BaAlInPo<sub>4</sub> in I222, orthorhombic | DFT-HSE06 (remark: doubtful: it includes the strain energy of another functional's geometry) | ΔE<sub>mix</sub> vs. I422 BaAl<sub>2</sub>Po<sub>4</sub> and I422 BaIn<sub>2</sub>Po<sub>4</sub>: 2.378 meV per atom